First-principles data

## ReTe2, sheet
RPBE results
density of states within about 0.2 eV of the Fermi energy: 0.655 states/eV per atom

## Cs₃Bi₂ [C2/c]
r2SCAN+rVV10 results
density of states within about 0.2 eV of the Fermi energy: 1.178 states/eV per atom

## Ga₂Al₂As₃Bi [Pm], -0.5% uniaxial strain along [100]
HSEsol results
remark: doubtful: the step to a band edge, which was taken from another method's bands, may not hold here
computed band-gap energy: 0.00 eV

## La2MnTiO6 [Fm-3m]
r2SCAN results
remark: doubtful
heat of formation: -3.22 eV per atom

## Sr3CdPtO6 [R-3c]
PBEsol results
computed lowest direct band-gap energy E_dir: 2.060 eV

## hexagonal diamond silicon
PBEsol results
c33: 210.3 GPa
c44: 46.75 GPa
Poisson's ratio (Voigt–Reuss–Hill average): 0.236
Vickers hardness predicted by an empirical model: 9.080 GPa
isotropic aggregate V_P: 8.661 km s⁻¹
speed of sound (shear waves, polycrystal): 5.092 km s⁻¹
lab value: Si (Fd-3m): microindentation hardness 1150 kgf/mm², longitudinal speed of sound 8.97 km/s, transverse speed of sound 5.84 km/s; Si (cubic, Fd-3m): Poisson's ratio 0.28

## half-Heusler ZrCoBi
PBEsol results
static dielectric constant: 29.2

## fluorite-type PtGa₂
r2SCAN results
remark: doubtful
θ_D from elastic constants: 179.7 K